Simulation summary

* Si–Cl scission by aqueous OH⁻ in Si(OSiH$_{3}$)$_{2}$(OH)-Cl (cluster model for residual chlorine in SiO$_{2}$), 3 further explicit waters, etchant at 1 mol/L, direct path with no adduct: ωB97M-V/SMD//B3LYP-D4 (remark: this method missed its lab check) activation free energy at 25 °C (largest rise from the reactants or any earlier minimum) 46.0 kJ mol⁻¹, base-10 logarithm of the per-bond Eyring rate in s⁻¹ at 25 °C and an etchant concentration of 1 mol L⁻¹ 4.7
* wurtzite-type AlN with In substituting 16.7% of the cations in c-axis-oriented columns, stress-free, Al40In8N48 cell: r2SCAN+rVV10 (remark: this method missed its lab check) high-frequency relative permittivity ε$_{∞}$ perpendicular to c 4.59, high-frequency dielectric constant parallel to the c axis 4.79
* 6-atom Pt cluster on the bare m-HfO$_{2}$($\bar{1}$11) surface, lowest form found, unreacted with the surface: rev-vdW-DF2 (remark: the same calculation in r2SCAN+rVV10 missed its lab check; rests on an intact structure that is metastable against reacting with the surface; the program warned about an electronic state) E$_{b}$/n relative to isolated gas-phase atoms (positive = bound) 4.34 eV
* amorphous In-Ga oxide (In:Ga = 1:2), O atom (bonded to 1 In and 2 Ga at 1.85 to 2.08 Å), defect-free, quenched sample 2: HSE06 on r2SCAN geometries (remark: such values missed their lab check; a learned potential made the glass) C_Q(¹⁷O) 5.44 MHz
* elementary step Ni(CO)$_{2}$* + * → Ni(CO)* + CO* on Si-terminated NiSi$_{2}$(111): rev-vdW-DF2 (remark: this method missed its lab check) forward activation barrier from the adsorbed reactant 0.72 eV
* CHCHC on Mo(321): rev-vdW-DF2 smallest bond length between C of the adsorbate and Mo of the surface 2.12 Å, max. C-C bond length (adsorbate) 1.45 Å, d_C–H of the adsorbed species 1.10 Å
* CH$_{3}$NC(CH$_{2}$)NCH$_{2}$* → CH$_{3}$NC(CH$_{2}$)NCH* + H* on Ru(10$\bar{1}$1): harmonic transition-state theory on r2SCAN+rVV10//rev-vdW-DF2 (remark: the same calculation in rev-vdW-DF2 missed its lab check on barriers) log10 of the rate constant of the forward reaction in s⁻¹ at 200 °C 10.1, log10 of the rate constant of the forward reaction in s⁻¹ at 300 °C 10.6, log10 of the rate constant of the forward reaction in s⁻¹ at 400 °C 11.0, log10 of the reverse rate coefficient in s⁻¹ per surface site at 300 °C, for unit coverages of the reacting species 5.7
* HCl/Y$_{2}$O$_{3}$(111) (bixbyite phase, coverage 3.1 nm⁻², clean starting surface), 1.94 nm² cell: r2SCAN+rVV10 (remark: a rebuilt layer, which a real surface needn't reach; from a provisional projection) mean ICOHP of the intact O–Y back bonds before modification, for surface O bonded to 1 H of the added atoms -4.44 eV, back-bond strength as mean ICOHP after modification, intact O–Y bonds of surface O bonded to 1 added H -2.64 eV
* Cu (No. 225), silicon diffusion via vacancies, on Cu's site, paired with a vacancy of Cu: optB86b-vdW on r2SCAN geometries (remark: the same calculation in r2SCAN missed its lab check on differences between solutes) E$_{a}$ for diffusion, equilibrium c$_{v}$ 1.64 eV, diffusion activation energy at constant vacancy concentration 0.50 eV
* clean (10$\bar{1}$0) face of GaN in which one aluminum atom occupies the nearest like surface site sharing no bond with the reaction site, reaction NH3(g) → NH2* + H* (dissociative adsorption; NH2 goes to the Ga atom and H to the N atom) at two bonded surface atoms (bare Ga and bare N), 1.32 nm² cell: r2SCAN+rVV10 (remark: this method missed its lab check on barriers; a higher saddle may lie on the way) energy of the transition state above the separated reactants -0.80 eV, E$_{a}$,rev 1.34 eV
* Cu(111) (bare) versus the hydroxylated monoclinic ZrO$_{2}$($\bar{1}$11) surface (4.5 bridging OH groups per nm²), initial uptake of HfCl4 after the inhibitor ethanol (100 Pa; a full layer wherever it stays), precursor at 10 Pa: transition-state theory on rev-vdW-DF2//r2SCAN+rVV10 (no better than guessing on published processes) (remark: this method missed its lab check on sticking probabilities; first steps on ideal surfaces, not a film's selectivity; the limits are for a further step that takes 1 s or no time; this approach missed its lab check on selectivity; uptake on ZrO2 is rough) lower limit of log10 r$_{uptake}$(Cu(111)) − log10 r$_{uptake}$(ZrO$_{2}$) at 150 °C -5.8, lower limit of log10 r$_{uptake}$(Cu(111)) − log10 r$_{uptake}$(ZrO$_{2}$) at 250 °C -6.9, lower limit of log10 r$_{uptake}$(Cu(111)) − log10 r$_{uptake}$(ZrO$_{2}$) at 350 °C -7.7, upper limit of the common logarithm of the uptake rate on Cu(111) divided by that on ZrO$_{2}$, 150 °C 3.0, upper limit of the common logarithm of the uptake rate on Cu(111) divided by that on ZrO$_{2}$, 250 °C 3.3, upper limit of the common logarithm of the uptake rate on Cu(111) divided by that on ZrO$_{2}$, 350 °C 3.3
* gaseous [CH3][N]1[SiH]2[N]([CH3])[C]12[CH3]: PBE0-D3(BJ) molecular dipole 4.51 D, HOMO level -5.23 eV, calculated HOMO–LUMO separation 4.81 eV, zero-point vibrational energy 365.8 kJ mol⁻¹, S° at 298 K 404 J/(mol K)